DFT results

r2SCAN+rVV10 gives the Zn_Cu defect in orthorhombic yttrium copper tin sulfide (YCuSnS3) [Ama2] (sublattice concentration 1/6) a theoretical width of the largest electronic gap close to EF of 1.576 eV and a theoretical energy of the lowest unoccupied state relative to the highest occupied state of 0.000 eV.